Relaxed structures from a DFT study of these cases:
- tetrakis(dimethylamido)molybdenum adsorbed on a disordered RuO2 layer on Ru(0001), with 3.8 OH per nm² (a model of ruthenium's native oxide)
- the reaction O-H* + Mo(NMe2)4 → O-Mo(NMe2)3* + HNMe2 (Mo(NMe2)4 = tetrakis(dimethylamido)molybdenum) on a disordered RuO2 layer on Ru(0001), with 3.8 OH per nm² (a model of ruthenium's native oxide)
- the reaction Mo(NMe2)4 → C8H23MoN4* + H* (by C-H scission; Mo(NMe2)4 = tetrakis(dimethylamido)molybdenum) on a disordered RuO2 layer on Ru(0001), with 3.8 OH per nm² (a model of ruthenium's native oxide)

They can include metastable forms and reference structures, such as a clean host or a free molecule. Learned potentials proposed many of the starting structures, and made any amorphous part.

A slab (C8H30MoN4O35Ru91, net moment 4.4 μB), relaxed in r2SCAN+rVV10 with the first 25 atoms held:
169
Lattice="13.485 0 0 -6.7425 11.6784 0 0 0 30" pbc="T T F"
Ru 1.348 0.779 6
Ru 4.045 0.779 6
Ru 6.742 0.779 6
Ru 9.44 0.779 6
Ru 12.136 0.779 6
Ru 0 3.114 6
Ru 2.697 3.114 6
Ru 5.394 3.114 6
Ru 8.091 3.114 6
Ru 10.788 3.114 6
Ru -1.348 5.45 6
Ru 1.348 5.45 6
Ru 4.045 5.45 6
Ru 6.742 5.45 6
Ru 9.44 5.45 6
Ru -2.697 7.786 6
Ru 0 7.786 6
Ru 2.697 7.786 6
Ru 5.394 7.786 6
Ru 8.091 7.786 6
Ru -4.045 10.121 6
Ru -1.348 10.121 6
Ru 1.348 10.121 6
Ru 4.045 10.121 6
Ru 6.742 10.121 6
Ru 5.387 1.559 8.024
Ru 1.334 3.9 8.02
Ru 4.039 3.904 8.035
Ru 9.436 3.882 8.018
Ru -2.682 6.222 8.026
Ru -0.02 6.243 8.035
Ru -4.044 8.545 8.047
Ru -1.351 8.564 8.047
Ru 1.353 8.562 8.036
Ru 6.75 8.559 8.039
Ru -5.368 10.92 8.039
Ru -2.702 10.89 8.036
Ru -0.003 1.538 8.078
Ru 8.101 1.544 8.055
Ru 10.792 1.536 8.081
Ru 2.672 1.565 8.063
Ru -1.36 3.897 8.06
Ru 6.744 3.887 8.052
Ru 2.732 6.238 8.051
Ru 5.414 6.213 8.075
Ru 8.077 6.236 8.06
Ru 4.075 8.591 8.066
Ru 0 10.891 8.058
Ru 2.719 10.886 8.1
Ru 5.394 10.923 8.069
Ru 1.347 5.527 10.021
Ru 6.681 0.75 10.096
Ru 4.034 0.867 10.09
Ru 5.394 3.084 10.096
Ru 8.095 3.055 10.085
Ru 10.742 3.087 10.065
Ru -0.029 3.187 10.076
Ru 2.615 3.174 10.107
Ru 6.777 5.352 10.146
Ru 9.443 5.415 10.052
Ru -2.693 7.726 10.09
Ru -0.024 7.802 10.112
Ru 2.785 7.8 10.097
Ru 8.178 7.766 10.142
Ru 1.251 10.025 10.142
Ru -3.967 10.054 10.117
Ru -1.298 10.13 10.134
Ru 6.828 10.259 10.063
Ru 1.327 0.845 10.186
Ru 9.431 0.844 10.194
Ru -1.302 5.449 10.193
Ru 4.107 5.455 10.156
Ru 5.426 7.695 10.153
Ru 12.172 0.849 10.272
Ru 4.254 10.053 10.277
O 2.598 10.765 11.385
O -0.58 4.289 11.768
O 8.847 2.127 11.876
O -2.817 9.824 11.861
O 6.543 0.563 12.011
O 3.985 1.305 11.965
O 9.532 5.029 11.971
O 1.194 6.135 11.976
O 2.28 3.49 12.07
O 5.694 7.369 12.051
O 8.46 7.608 12.145
O 2.996 7.991 12.073
O 1.296 1.004 12.225
Ru 6.837 8.893 12.25
O 5.08 9.946 12.217
O 11.991 1.107 12.321
Ru 4.144 3.271 12.327
O 6.885 4.764 12.289
Ru 6.5 11.341 12.332
Ru 6.821 2.467 12.445
O 4.177 5.291 12.38
Ru -3.924 11.513 12.359
Ru -2.998 7.962 12.647
Ru -0.284 7.491 12.69
Ru 1.669 9.382 12.669
Ru -2.129 5.413 12.752
Ru -0.874 10.403 12.756
O -5.44 10.293 12.972
Ru 0.923 4.568 13.105
Ru 2.678 6.459 13.227
Ru 8.27 5.793 13.273
O 11.005 3.548 13.405
Ru 5.808 5.961 13.488
O 5.303 2.712 13.589
O -1.457 8.679 13.612
Ru 9.246 2.694 13.697
O -0.504 5.812 13.805
O -3.381 6.466 13.847
O 1.295 7.841 13.83
O 0.695 10.576 13.771
O 0.298 3.042 13.881
O -2.451 11.281 13.871
H 7.668 0.695 14.008
H 4.579 0.513 14.058
H 3.462 9.991 14.065
O 7.58 1.664 14.171
Ru 12.205 2.153 14.193
O 8.424 4.211 14.372
O 4.287 6.941 14.444
O 7.167 6.992 14.351
O 2.347 4.894 14.56
H 5.815 9.306 14.638
O 10.374 1.609 14.834
H -6.59 11.621 14.809
H 6.364 4.123 14.998
O 5.67 4.801 15.005
C 3.33 10.134 15.162
O -0.131 0.75 15.258
H 4.212 6.423 15.261
H 2.518 10.84 15.318
H 1.894 5.216 15.35
H 3.063 9.156 15.577
C 5.616 9.627 15.671
N 4.567 10.62 15.728
H -1.911 4.957 15.853
H 10.219 3.837 15.974
N -1.346 2.933 16.118
H 6.54 9.987 16.122
H 0.254 4.283 16.238
H 5.306 8.719 16.201
Mo 11.508 0.81 16.308
C -2.269 4.047 16.347
H 0.72 2.576 16.387
H 8.803 2.413 16.546
C -0.037 3.31 16.649
H 7.855 0.935 16.722
H -5.842 11.663 17.053
C 8.642 1.547 17.18
N 9.857 0.776 17.36
H -2.333 4.239 17.425
H -0.099 3.41 17.738
H 2.14 10.683 17.896
C 0.512 0.262 18.026
N 12.6 0.662 17.956
H 8.273 1.89 18.155
C 2.892 11.37 18.303
H 1.133 1.074 18.425
H 3.808 10.813 18.484
H -6.131 11.086 18.708
C 12.204 1.211 19.243
H 11.174 1.553 19.23
H 9.247 0.074 19.255
H -0.639 2.06 19.512
H 12.328 0.458 20.033

A slab (C8H30MoN4O35Ru91, net moment 1 μB), relaxed in r2SCAN+rVV10 with the first 25 atoms held:
169
Lattice="13.485 0 0 -6.7425 11.6784 0 0 0 30" pbc="T T F"
Ru 1.348 0.779 6
Ru 4.045 0.779 6
Ru 6.742 0.779 6
Ru 9.44 0.779 6
Ru 12.136 0.779 6
Ru 0 3.114 6
Ru 2.697 3.114 6
Ru 5.394 3.114 6
Ru 8.091 3.114 6
Ru 10.788 3.114 6
Ru -1.348 5.45 6
Ru 1.348 5.45 6
Ru 4.045 5.45 6
Ru 6.742 5.45 6
Ru 9.44 5.45 6
Ru -2.697 7.786 6
Ru 0 7.786 6
Ru 2.697 7.786 6
Ru 5.394 7.786 6
Ru 8.091 7.786 6
Ru -4.045 10.121 6
Ru -1.348 10.121 6
Ru 1.348 10.121 6
Ru 4.045 10.121 6
Ru 6.742 10.121 6
Ru 5.384 1.561 8.031
Ru 1.34 3.9 8.025
Ru 4.039 3.903 8.043
Ru 9.43 3.88 8.016
Ru -2.681 6.226 8.02
Ru -0.017 6.245 8.034
Ru 2.728 6.233 8.047
Ru -4.046 8.545 8.045
Ru 1.35 8.568 8.034
Ru 6.747 8.557 8.021
Ru -5.373 10.919 8.04
Ru -2.703 10.891 8.041
Ru 0.007 1.536 8.068
Ru 8.096 1.548 8.066
Ru 10.782 1.543 8.072
Ru 2.667 1.563 8.074
Ru -1.36 3.894 8.054
Ru 6.744 3.882 8.062
Ru 5.409 6.21 8.071
Ru 8.074 6.24 8.056
Ru -1.348 8.569 8.05
Ru 4.076 8.593 8.064
Ru -0.002 10.894 8.061
Ru 2.714 10.884 8.101
Ru 5.392 10.915 8.068
Ru 9.436 5.424 10.031
Ru 1.345 5.529 10.029
Ru 6.677 0.751 10.111
Ru 4.036 0.873 10.113
Ru 5.384 3.089 10.113
Ru 8.1 3.06 10.117
Ru 10.741 3.093 10.054
Ru -0.028 3.187 10.071
Ru 2.609 3.174 10.127
Ru 6.773 5.369 10.146
Ru -2.691 7.735 10.088
Ru 5.425 7.697 10.143
Ru -0.019 7.797 10.115
Ru 2.772 7.792 10.083
Ru 8.169 7.779 10.147
Ru 1.248 10.027 10.147
Ru -3.99 10.064 10.109
Ru 6.823 10.256 10.059
Ru 1.312 0.836 10.229
Ru 9.431 0.845 10.198
Ru 12.167 0.812 10.179
Ru -1.303 5.437 10.161
Ru 4.103 5.457 10.155
Ru -1.302 10.125 10.156
Ru 4.253 10.056 10.279
O 2.605 10.762 11.388
O -0.594 4.255 11.759
O -2.722 9.871 11.83
O 8.858 2.138 11.92
O 9.495 5.089 11.937
O 6.551 0.558 12.031
O 4.008 1.314 12.001
O 1.196 6.09 11.991
O 2.972 7.97 12.04
O 2.268 3.476 12.1
O 5.699 7.402 12.056
O 11.906 1.125 12.208
O 8.431 7.654 12.183
Ru 6.823 8.946 12.237
O 5.085 9.976 12.233
O 1.308 1.03 12.262
O 6.865 4.91 12.263
Ru -3.906 11.51 12.349
Ru 4.139 3.258 12.363
O 4.185 5.284 12.374
Ru 6.536 11.376 12.381
Ru 6.852 2.432 12.495
Ru -2.993 8.023 12.633
Ru -2.143 5.476 12.693
Ru -0.26 7.485 12.679
Ru 1.689 9.366 12.67
Ru -0.813 10.423 12.788
O -5.39 10.267 12.919
Ru 0.863 4.533 13.13
Ru 2.698 6.447 13.248
O 11.003 3.668 13.309
Ru 8.287 5.842 13.264
Ru 5.751 6.066 13.472
O -1.432 8.685 13.6
Ru 9.333 2.725 13.74
O 5.361 2.809 13.652
Ru 12.084 2.102 13.825
O -0.537 5.81 13.775
O -3.375 6.501 13.826
O 1.318 7.827 13.835
O 0.764 10.559 13.804
O -2.437 11.262 13.884
H 4.571 0.491 14.106
H 7.759 0.683 14.073
O 0.142 3.016 14.07
O 7.672 1.652 14.219
O 8.383 4.203 14.255
O 4.231 6.943 14.258
O 12.909 0.289 14.407
O 2.279 4.904 14.59
O 7.193 6.882 14.665
H 5.432 11.45 14.759
O 10.561 1.908 14.91
H 5.824 4 14.984
H 6.313 8.958 14.996
O 5.789 4.954 15.177
H 1.823 5.263 15.362
H 4.798 9.741 15.507
H -4.175 7.741 15.606
H 4.6 7.488 15.764
C 5.671 9.17 15.85
H 10.066 5.364 15.971
H -4.737 9.304 16.231
H 8.436 2.788 16.367
Mo 6.895 6.191 16.527
N 5.224 7.916 16.475
C -4.422 8.29 16.512
H 6.232 9.772 16.566
H 4.017 5.331 16.778
H 6.836 3.245 16.948
N 8.228 4.823 16.868
C 9.661 5.079 16.947
C 7.902 3.424 17.077
H -3.511 8.382 17.116
H 10.189 4.185 17.287
N 8.017 7.616 17.265
H 3.594 8.906 17.401
H 9.856 5.899 17.643
H 4.407 3.859 17.665
C 4.414 4.957 17.72
C 4.426 8.241 17.663
N 5.764 5.436 17.947
H 8.201 3.117 18.088
H 4.024 7.34 18.113
H 5.047 8.752 18.399
H 3.75 5.243 18.545
H 7.57 9.291 18.467
C 7.813 8.223 18.562
H 7.006 7.729 19.103
H 8.73 8.157 19.164
C 6.248 5.052 19.259
H 6.075 3.985 19.447
H 7.314 5.26 19.354
H 5.717 5.612 20.041

A slab (C8H30MoN4O35Ru91, net moment 4.4 μB), relaxed in r2SCAN+rVV10 with the first 25 atoms held:
169
Lattice="13.485 0 0 -6.7425 11.6784 0 0 0 30" pbc="T T F"
Ru 1.348 0.779 6
Ru 4.045 0.779 6
Ru 6.742 0.779 6
Ru 9.44 0.779 6
Ru 12.136 0.779 6
Ru 0 3.114 6
Ru 2.697 3.114 6
Ru 5.394 3.114 6
Ru 8.091 3.114 6
Ru 10.788 3.114 6
Ru -1.348 5.45 6
Ru 1.348 5.45 6
Ru 4.045 5.45 6
Ru 6.742 5.45 6
Ru 9.44 5.45 6
Ru -2.697 7.786 6
Ru 0 7.786 6
Ru 2.697 7.786 6
Ru 5.394 7.786 6
Ru 8.091 7.786 6
Ru -4.045 10.121 6
Ru -1.348 10.121 6
Ru 1.348 10.121 6
Ru 4.045 10.121 6
Ru 6.742 10.121 6
Ru 5.387 1.562 8.028
Ru 1.34 3.899 8.028
Ru 4.035 3.901 8.042
Ru 9.433 3.882 8.014
Ru -2.68 6.226 8.024
Ru -0.017 6.244 8.036
Ru -4.042 8.544 8.038
Ru 1.354 8.567 8.037
Ru 6.744 8.556 8.018
Ru -5.371 10.917 8.039
Ru -2.7 10.888 8.039
Ru 0.008 1.537 8.07
Ru 8.098 1.549 8.064
Ru 10.782 1.546 8.07
Ru 2.664 1.565 8.074
Ru -1.359 3.896 8.058
Ru 6.744 3.883 8.061
Ru 2.73 6.236 8.055
Ru 5.41 6.209 8.076
Ru 8.074 6.237 8.054
Ru -1.345 8.57 8.052
Ru 4.074 8.589 8.067
Ru -0.002 10.893 8.059
Ru 2.713 10.887 8.103
Ru 5.391 10.915 8.064
Ru 9.44 5.423 10.036
Ru 1.345 5.528 10.033
Ru 6.685 0.756 10.108
Ru 4.037 0.873 10.096
Ru 5.392 3.086 10.107
Ru 8.098 3.062 10.108
Ru 10.742 3.095 10.055
Ru -0.03 3.192 10.077
Ru 2.604 3.17 10.139
Ru 6.775 5.361 10.149
Ru -2.686 7.744 10.087
Ru 5.428 7.695 10.147
Ru -0.015 7.798 10.116
Ru 2.778 7.791 10.103
Ru 8.17 7.781 10.126
Ru 1.251 10.03 10.145
Ru -3.993 10.068 10.1
Ru 6.816 10.257 10.055
Ru 1.304 0.835 10.246
Ru 12.161 0.812 10.178
Ru 9.432 0.853 10.198
Ru -1.304 5.439 10.167
Ru 4.103 5.453 10.162
Ru -1.3 10.124 10.159
Ru 4.252 10.052 10.276
O 2.613 10.77 11.382
O -0.576 4.279 11.775
O -2.674 9.912 11.842
O 8.872 2.195 11.937
O 6.584 0.577 12.032
O 3.993 1.306 11.974
O 9.512 5.13 11.957
O 1.194 6.101 12.004
O 2.251 3.477 12.115
O 5.695 7.385 12.052
O 8.461 7.667 12.126
O 3.001 7.953 12.079
O 11.883 1.114 12.204
Ru 6.813 8.924 12.232
O 5.073 9.964 12.229
O 1.282 1.044 12.266
Ru 4.125 3.269 12.345
O 6.888 4.805 12.292
Ru -3.926 11.506 12.31
O 4.167 5.284 12.418
Ru 6.514 11.37 12.358
Ru 6.849 2.482 12.458
Ru -2.983 8.059 12.64
Ru -2.144 5.521 12.711
Ru -0.263 7.505 12.687
Ru 1.711 9.37 12.66
Ru -0.788 10.44 12.786
O -5.407 10.272 12.867
Ru 0.861 4.563 13.16
O 11.001 3.693 13.305
Ru 8.259 5.877 13.257
Ru 2.671 6.45 13.261
Ru 5.795 5.988 13.492
O 5.321 2.715 13.587
O -1.411 8.715 13.624
Ru 12.058 2.105 13.812
Ru 9.314 2.8 13.758
O -0.537 5.843 13.804
O -3.383 6.552 13.832
O 1.313 7.84 13.837
O 0.803 10.571 13.794
O -2.378 11.326 13.912
H 4.624 0.581 13.998
H 7.784 0.762 14.033
O 0.12 3.026 14.048
O 7.664 1.72 14.213
O 7.141 7.056 14.34
O 12.882 0.269 14.406
O 8.43 4.298 14.357
O 4.284 6.972 14.453
H -3.841 9.122 14.515
H 2.534 2.022 14.632
O 2.248 4.94 14.654
H 5.407 11.412 14.737
O 10.538 1.939 14.891
H 6.477 4.221 15.012
O 5.709 4.817 15.014
H -4.919 10.362 15.159
H 4.222 6.513 15.303
H 1.655 0.675 15.37
H 1.759 5.332 15.391
C -4.405 9.438 15.414
C 2.228 1.577 15.586
H 8.338 8.659 15.621
H 6.127 0.713 15.753
H 4.396 3.095 15.923
H 0.458 11.017 16.039
H 1.56 2.295 16.074
H -2.293 7.936 16.187
N 3.391 1.31 16.413
C 6.645 0.148 16.525
N -3.513 9.612 16.526
C 4.085 2.533 16.811
H 7.357 0.825 17.011
C -2.907 8.371 16.985
H -3.689 7.649 17.246
Mo -2.927 11.308 17.204
H 4.972 2.303 17.402
H 3.419 3.174 17.402
N -1.041 11.307 17.502
H -2.282 8.543 17.864
H 0.154 9.728 18.215
H -5.36 10.141 18.51
C -0.403 10.594 18.593
N -3.677 11.299 18.997
H 0.309 11.251 19.107
H -1.143 10.247 19.315
C -5.029 10.841 19.277
H -5.741 11.677 19.318
H 4.573 0.854 19.787
C 3.565 0.514 20.027
H 2.923 1.398 20.141
H -5.059 10.33 20.247
H 3.596 -0.001 20.996

A slab (C8H30MoN4O35Ru91, net moment 5.2 μB), relaxed in r2SCAN+rVV10 with the first 25 atoms held:
169
Lattice="13.485 0 0 -6.7425 11.6784 0 0 0 30" pbc="T T F"
Ru 1.348 0.779 6
Ru 4.045 0.779 6
Ru 6.742 0.779 6
Ru 9.44 0.779 6
Ru 12.136 0.779 6
Ru 0 3.114 6
Ru 2.697 3.114 6
Ru 5.394 3.114 6
Ru 8.091 3.114 6
Ru 10.788 3.114 6
Ru -1.348 5.45 6
Ru 1.348 5.45 6
Ru 4.045 5.45 6
Ru 6.742 5.45 6
Ru 9.44 5.45 6
Ru -2.697 7.786 6
Ru 0 7.786 6
Ru 2.697 7.786 6
Ru 5.394 7.786 6
Ru 8.091 7.786 6
Ru -4.045 10.121 6
Ru -1.348 10.121 6
Ru 1.348 10.121 6
Ru 4.045 10.121 6
Ru 6.742 10.121 6
Ru 5.386 1.56 8.024
Ru 1.334 3.901 8.022
Ru 4.039 3.905 8.035
Ru 9.434 3.883 8.018
Ru -2.682 6.222 8.026
Ru -0.021 6.244 8.039
Ru -4.044 8.545 8.041
Ru -1.349 8.566 8.047
Ru 1.353 8.564 8.034
Ru 6.745 8.56 8.025
Ru -5.373 10.917 8.038
Ru -2.701 10.89 8.036
Ru -0.001 1.537 8.078
Ru 8.101 1.546 8.059
Ru 10.791 1.536 8.079
Ru 2.67 1.564 8.065
Ru -1.359 3.898 8.059
Ru 6.745 3.886 8.057
Ru 2.73 6.237 8.053
Ru 5.412 6.211 8.076
Ru 8.077 6.236 8.059
Ru 4.074 8.591 8.067
Ru -0.002 10.892 8.056
Ru 2.719 10.889 8.101
Ru 5.398 10.919 8.07
Ru 1.345 5.526 10.028
Ru 6.682 0.752 10.097
Ru 4.035 0.872 10.097
Ru 5.395 3.086 10.097
Ru 8.093 3.056 10.096
Ru 10.74 3.09 10.061
Ru -0.03 3.187 10.075
Ru 2.612 3.173 10.11
Ru 6.776 5.359 10.147
Ru 9.442 5.417 10.052
Ru -2.693 7.73 10.085
Ru -0.02 7.802 10.113
Ru 2.778 7.8 10.097
Ru 8.171 7.775 10.135
Ru 1.252 10.03 10.136
Ru -3.985 10.061 10.105
Ru -1.299 10.126 10.146
Ru 6.831 10.272 10.072
Ru 1.325 0.839 10.197
Ru 9.432 0.85 10.2
Ru -1.305 5.449 10.196
Ru 4.106 5.458 10.16
Ru 5.429 7.698 10.152
Ru 12.175 0.828 10.253
Ru 4.262 10.054 10.284
O 2.602 10.766 11.388
O -0.61 4.276 11.77
O -2.764 9.838 11.833
O 8.859 2.154 11.914
O 6.55 0.571 12.013
O 3.989 1.323 11.969
O 9.529 5.043 11.976
O 1.196 6.112 11.992
O 2.272 3.494 12.074
O 5.705 7.39 12.054
O 8.46 7.621 12.134
O 2.992 8 12.07
O 1.313 1.016 12.226
Ru 6.841 8.925 12.234
O 5.095 9.954 12.222
O 11.938 1.134 12.259
Ru 4.137 3.286 12.325
O 6.881 4.792 12.289
Ru -3.91 11.511 12.338
Ru 6.823 2.475 12.44
O 4.171 5.306 12.396
Ru 6.515 11.38 12.385
Ru -2.994 7.984 12.637
Ru -0.282 7.479 12.682
Ru 1.658 9.379 12.651
Ru -2.142 5.429 12.764
Ru -0.855 10.419 12.757
O -5.396 10.268 12.898
Ru 0.896 4.548 13.116
Ru 2.683 6.475 13.237
Ru 8.264 5.827 13.272
O 10.996 3.629 13.519
Ru 5.803 5.989 13.492
O 5.309 2.736 13.581
O -1.444 8.686 13.597
Ru 9.243 2.74 13.741
O 0.249 2.992 13.837
O -0.508 5.813 13.814
O -3.387 6.5 13.85
O 1.296 7.841 13.824
O 0.711 10.578 13.774
O -2.447 11.284 13.863
H 7.681 0.721 14.023
H 4.574 0.517 14.051
Ru 12.156 2.108 14.079
H 3.573 11.161 14.132
O 7.574 1.687 14.181
O 8.395 4.251 14.378
O 7.159 7.022 14.35
O 13.119 0.305 14.456
O 4.291 6.981 14.453
H 4.235 9.558 14.513
O 2.279 4.938 14.604
O 10.312 1.631 14.883
C 3.623 10.384 14.891
H 5.806 11.369 14.947
H 6.308 4.114 14.971
O 5.658 4.831 15.013
H 2.615 9.999 15.087
H 1.793 5.335 15.339
H 4.219 6.473 15.276
H -1.306 4.789 15.872
H 10.608 4.016 16.036
N -1.218 2.685 16.084
H 0.725 3.493 16.099
N 4.194 10.897 16.141
H 0.654 1.749 16.311
H 8.626 3.063 16.446
C -1.846 3.984 16.385
C 0.163 2.685 16.573
Mo 10.966 1.086 16.717
H 7.439 1.791 16.738
H 5.093 9.067 16.684
H 3.394 9.232 17.143
C 4.345 9.772 17.067
C 8.264 2.354 17.185
H 6.705 11.218 17.381
H -1.82 4.172 17.466
N 9.324 1.469 17.65
H 0.18 2.831 17.657
H 7.879 2.924 18.039
H 4.636 10.102 18.06
C 13.287 0.038 18.337
N 12.06 0.821 18.321
H 8.005 0.009 18.396
H 0.67 0.671 18.547
C 8.858 0.612 18.73
H 6.497 10.953 19.125
H 2.904 11.62 19.068
C 11.924 1.587 19.548
H 11.012 2.181 19.532
H 8.525 1.221 19.579
H -0.706 2.26 19.694
H 11.896 0.913 20.414

A slab (C8H30MoN4O35Ru91, net moment 1.4 μB), relaxed in r2SCAN+rVV10 with the first 25 atoms held:
169
Lattice="13.485 0 0 -6.7425 11.6784 0 0 0 30" pbc="T T F"
Ru 1.348 0.779 6
Ru 4.045 0.779 6
Ru 6.742 0.779 6
Ru 9.44 0.779 6
Ru 12.136 0.779 6
Ru 0 3.114 6
Ru 2.697 3.114 6
Ru 5.394 3.114 6
Ru 8.091 3.114 6
Ru 10.788 3.114 6
Ru -1.348 5.45 6
Ru 1.348 5.45 6
Ru 4.045 5.45 6
Ru 6.742 5.45 6
Ru 9.44 5.45 6
Ru -2.697 7.786 6
Ru 0 7.786 6
Ru 2.697 7.786 6
Ru 5.394 7.786 6
Ru 8.091 7.786 6
Ru -4.045 10.121 6
Ru -1.348 10.121 6
Ru 1.348 10.121 6
Ru 4.045 10.121 6
Ru 6.742 10.121 6
Ru 5.384 1.561 8.032
Ru 1.34 3.9 8.027
Ru 4.037 3.902 8.042
Ru 9.431 3.88 8.013
Ru -2.679 6.226 8.022
Ru -0.017 6.245 8.035
Ru -4.045 8.545 8.044
Ru 1.351 8.567 8.034
Ru 6.747 8.558 8.02
Ru -5.373 10.919 8.039
Ru -2.703 10.891 8.041
Ru 0.007 1.537 8.069
Ru 8.096 1.548 8.065
Ru 10.782 1.543 8.072
Ru 2.668 1.565 8.076
Ru -1.359 3.894 8.056
Ru 6.744 3.881 8.06
Ru 2.729 6.234 8.05
Ru 5.409 6.21 8.071
Ru 8.075 6.24 8.054
Ru -1.348 8.569 8.05
Ru 4.073 8.593 8.062
Ru -0.003 10.894 8.06
Ru 2.713 10.885 8.1
Ru 5.392 10.915 8.068
Ru 9.439 5.423 10.028
Ru 1.346 5.528 10.03
Ru 6.677 0.752 10.112
Ru 4.035 0.872 10.116
Ru 5.385 3.089 10.111
Ru 8.097 3.059 10.113
Ru 10.741 3.093 10.054
Ru -0.028 3.189 10.074
Ru 2.608 3.175 10.134
Ru 6.776 5.366 10.141
Ru -2.692 7.734 10.088
Ru 5.426 7.695 10.141
Ru -0.02 7.798 10.115
Ru 2.773 7.794 10.09
Ru 8.169 7.778 10.143
Ru 1.248 10.028 10.143
Ru -3.989 10.064 10.108
Ru 6.822 10.258 10.058
Ru 1.311 0.836 10.227
Ru 9.432 0.845 10.197
Ru 12.166 0.811 10.181
Ru -1.305 5.437 10.164
Ru 4.103 5.457 10.157
Ru -1.302 10.126 10.154
Ru 4.253 10.055 10.279
O 2.602 10.762 11.388
O -0.576 4.258 11.772
O -2.734 9.867 11.831
O 8.867 2.134 11.923
O 9.5 5.079 11.935
O 6.553 0.549 12.033
O 4.004 1.318 12.003
O 1.187 6.09 11.999
O 5.69 7.396 12.046
O 2.265 3.48 12.11
O 2.965 7.964 12.056
O 11.898 1.114 12.211
O 6.886 4.872 12.248
O 8.429 7.649 12.176
Ru 6.817 8.939 12.23
O 5.08 9.97 12.226
O 1.302 1.025 12.26
Ru -3.91 11.512 12.348
Ru 4.133 3.269 12.362
O 4.186 5.295 12.396
Ru 6.531 11.371 12.382
Ru 6.858 2.427 12.475
Ru -3.002 8.019 12.635
Ru -2.141 5.471 12.704
Ru -0.281 7.484 12.68
Ru 1.679 9.371 12.666
Ru -0.823 10.419 12.79
O -5.394 10.261 12.915
Ru 0.869 4.548 13.154
O 11.01 3.662 13.313
Ru 8.293 5.837 13.255
Ru 2.66 6.455 13.251
Ru 5.785 6.042 13.439
O 5.378 2.821 13.614
O -1.445 8.686 13.605
Ru 9.337 2.72 13.744
Ru 12.085 2.093 13.827
O -0.542 5.817 13.794
O -3.386 6.496 13.827
O 1.293 7.831 13.832
O 0.753 10.555 13.806
O -2.45 11.259 13.888
H 4.558 0.486 14.113
H 7.752 0.692 14.085
O 0.147 3.011 14.056
O 7.669 1.662 14.223
O 8.381 4.195 14.261
O 4.263 7.03 14.308
O 12.9 0.272 14.409
O 2.263 4.936 14.632
O 7.192 6.884 14.629
H 5.421 11.431 14.756
O 10.562 1.91 14.916
H 6.153 8.896 14.859
H 6.195 4.07 15.051
O 5.843 4.961 15.2
H 8.358 8.716 15.248
H 4.391 7.177 15.284
H 1.784 5.309 15.383
H 4.667 9.549 15.558
C 5.632 9.08 15.797
H -3.566 8.412 16.033
H 10.117 4.26 16.198
C -4.627 8.636 16.208
H 9.978 6.008 16.359
H 6.222 9.794 16.387
H 8.354 2.859 16.468
Mo 6.872 6.316 16.49
N 5.418 7.84 16.538
H 4.007 5.385 16.687
H -4.678 9.607 16.713
C 9.691 5.062 16.81
N 8.248 4.913 16.865
N 8.26 7.599 17.041
H 6.847 3.377 17.225
C 7.922 3.54 17.208
H 4.449 3.87 17.466
H 3.784 8.765 17.501
C 4.422 4.959 17.597
C 4.687 8.19 17.745
H 10.137 4.971 17.811
N 5.76 5.464 17.861
H 8.345 3.267 18.185
H -3.466 7.511 18.208
H 4.399 7.309 18.311
C 8.93 7.553 18.327
H 3.763 5.175 18.446
H 5.303 8.825 18.403
H 8.608 6.695 18.912
H -4.789 8.463 18.893
C 6.192 5.107 19.199
H 7.264 5.239 19.314
H 5.938 4.065 19.427
H 5.684 5.742 19.936
